Simulation summary

| Crystal | Space group | Theory | Electrons per atom (filled shells, N 2p) | Band centre from the valence band top (filled shells, N 2p) [eV] | Electrons per atom (filled shells, Cl 3p) | Band centre from the valence band top (filled shells, Cl 3p) [eV] |
|---|---|---|---|---|---|---|
| C$_{26}$H$_{18}$Cl$_{6}$N$_{2}$O$_{2}$ | No. 2 | r2SCAN+rVV10 | 3.6 | -4.36 | 5.1 | -4.11 |